K3ZnF6 (P-1) (-3% biaxial strain in the (001) plane) was studied in HSE (remark: doubtful: a missing or small moment may come from starting with too little spin, or none), where its calculated band gap equals 0.00 eV. CaZnHf2O6 (Imm2) was studied in DD-PBE0, where its calculated band gap equals 5.56 eV. In the lab, unstrained RuMo3 (A15, Pm-3n) shows a band gap of 0 eV (a metal, no gap). Within LDA+SOC, RuMo3 (P4/mmm) (using the Ta3Ru cell parameters) is found to have a calculated band gap of 0.00 eV. ZnRu2W (Fm-3m) (at p = 5 GPa) was studied in HSE, where its calculated band gap equals 0.00 eV. Cd3MgS4 (R3m) (biaxially strained by -1.5% in the (10-10) plane) was studied in HSE, where its calculated band gap equals 2.44 eV. YCu2Si2 (I4/mmm) was studied in LAK, where its calculated band gap equals 0.00 eV. When unstrained CsF (Fm-3m) is measured, the band gap is 10.0 eV. Within HSE06@PBE, rock-salt CsF (biaxially strained by +1.5% in the (001) plane) is found to have a calculated band gap of 7.26 eV. Within HSE, In6PAs3Sb2 (P3m1) is found to have a calculated band gap of 0.00 eV.